First-principles data

When the gas-phase dissociative ionization e⁻ + BCpCl2 → BCpCl⁺ + Cl + 2 e⁻ is calculated with r2SCAN-D4//ωB97X-D3(BJ) (remark: not checked against measurements), the thermochemical threshold Eth(0 K) is 10.00 eV.
When the dissociation of an isolated MoF5(OH) molecule into MoF4(OH) and F⁻ upon capture of a free electron is calculated with CCSD(T)//ωB97X-D3(BJ) (remark: not checked against measurements; some of this molecule's thresholds have a large triples correction), the thermochemical threshold Eth(0 K) is 0.13 eV.
We ran PBE0-D3(BJ)//ωB97X-D3(BJ) on the gas-phase dissociative ionization e⁻ + Si(SiMe3)F3 → SiF3 + SiMe3⁺ + 2 e⁻ (remark: not checked against measurements) and found that its thermochemical threshold Eth(0 K) is 9.86 eV.
When the Co(SiCl3)⁻ + CO⁺ ion-pair channel of gas-phase Co(SiCl3)(CO) under electron impact is calculated with PBE0-D3(BJ)//ωB97X-D3(BJ) (remark: not checked against measurements; a ground state's spin is unsure), the thermochemical threshold Eth(0 K) is 13.85 eV.
When ion-pair dissociation of gaseous Au(N2) into Au⁻ and N2⁺ by electron impact is calculated with PBE0-D3(BJ)//ωB97X-D3(BJ) (remark: not checked against measurements), the thermochemical threshold Eth(0 K) is 13.71 eV.
When the gas-phase dissociative ionization e⁻ + MoO2Cl(NEtMe) → MoO2Cl⁺ + NEtMe + 2 e⁻ is calculated with B2GP-PLYP-D3(BJ)//ωB97X-D3(BJ) (remark: not checked against measurements), the thermochemical threshold Eth(0 K) is 12.96 eV.
We ran ωB97M-V//ωB97X-D3(BJ) on the gas-phase dissociative ionization e⁻ + Co(allyl)(CO) → Co(CO) + allyl⁺ + 2 e⁻ (remark: not checked against measurements; spin-contaminated) and found that its thermochemical threshold Eth(0 K) is 10.66 eV.
We ran r2SCAN-D4//ωB97X-D3(BJ) on the formation of the WCl⁺/Br⁻ ion pair in electron collisions with free WClBr molecules (remark: not checked against measurements; a ground state's spin is unsure) and found that its thermochemical threshold Eth(0 K) is 8.61 eV.
When the dissociation of an isolated CFClBr molecule into CFCl and Br⁻ upon capture of a free electron is calculated with ωB97M-V//ωB97X-D3(BJ) (remark: not checked against measurements), the thermochemical threshold Eth(0 K) is -1.50 eV.
When the gas-phase dissociative ionization e⁻ + Mo(OH)2 → Mo(OH)⁺ + OH + 2 e⁻ is calculated with r2SCAN-D4//ωB97X-D3(BJ) (remark: not checked against measurements), the thermochemical threshold Eth(0 K) is 11.95 eV.
When the gas-phase dissociative ionization e⁻ + ZrMe4 → ZrMe3⁺ + CH3 + 2 e⁻ is calculated with B2GP-PLYP-D3(BJ)//ωB97X-D3(BJ) (remark: not checked against measurements), the thermochemical threshold Eth(0 K) is 9.46 eV.
We ran ωB97M-V//ωB97X-D3(BJ) on the gas-phase dissociative ionization e⁻ + MoCl(NCMe)2 → MoCl(NCMe)⁺ + MeCN + 2 e⁻ (NCMe: acetonitrile) (remark: not checked against measurements) and found that its thermochemical threshold Eth(0 K) is 7.02 eV.
When the formation of the WF3Cl2⁺/F⁻ ion pair in electron collisions with free WF4Cl2 molecules is calculated with PBE0-D3(BJ)//ωB97X-D3(BJ) (remark: not checked against measurements), the thermochemical threshold Eth(0 K) is 9.80 eV.
We ran CCSD(T)//ωB97X-D3(BJ) on the dissociation of an isolated CF3Br molecule into CF3 and Br⁻ upon capture of a free electron (remark: not checked against measurements) and found that its thermochemical threshold Eth(0 K) is -0.30 eV.
We ran CCSD(T)//ωB97X-D3(BJ) on the gas-phase dissociative ionization e⁻ + BH(NEt2) → B(NEt2) + H⁺ + 2 e⁻ (remark: not checked against measurements) and found that its thermochemical threshold Eth(0 K) is 16.50 eV.
We ran r2SCAN-D4//ωB97X-D3(BJ) on the gas-phase dissociative electron attachment e⁻ + 1,3,5-C6H3F3 → C6H3F2⁻ (SMILES Fc1c[c]cc(F)c1) + F (parent molecule: 1,3,5-trifluorobenzene) (remark: not checked against measurements) and found that its thermochemical threshold Eth(0 K) is 3.87 eV.